La2RuAlO6 in P4/mmm, at 5 gigapascals | GGA-PBEsol | volume change -2.231 %
WSTe in P-6m2, at 1.5 GPa | PBE+D3(BJ) | volume change -2.568 %
KAlMo2O8 in P-3m1, at 6 gigapascals | GGA-PBEsol | volume change -11.13 %
Ni2PtCuAl2 in P-4m2, at 10 gigapascals | GGA-PBEsol | volume change -6.276 %
GaAl2SbAs2 in I-4m2, at 6 gigapascals | GGA-PBE | volume change -8.197 %
HfZr4O10 in R-3m, at 5 gigapascals | r²SCAN | volume change -1.834 %
SiC in P3m1, at 1 GPa | rev-vdW-DF2 | volume change -1.107 %
PbZnTe2 in R-3m, at 3 gigapascals | r²SCAN | volume change -5.192 %
HfVO4 in P4/mmm, at 3 GPa | GGA-PBEsol | volume change -1.075 %
Sr2HfTiO6 in P4/mmm, at 10 gigapascals | GGA-PBE | volume change -5.321 %
HfZr3S8 in P-4m2, at 3 gigapascals | GGA-PBEsol | volume change -2.739 %
TiCl2 in P-3m1, at 1 gigapascals | PBE+D3(BJ) | volume change -3.003 %
Sn5C4Ge in R3m, at 5 GPa | GGA-PBEsol | volume change -5.417 %
AlB7N8 in P-6m2, at 2 gigapascals | r2SCAN+D3(BJ) | volume change -5.021 %
Cd5Se2Te3 in I-4m2, at 3 gigapascals | GGA-PBE | volume change -6.380 %
BiAsPI in P3m1, at 1 GPa | GGA-PBEsol | volume change -2.157 %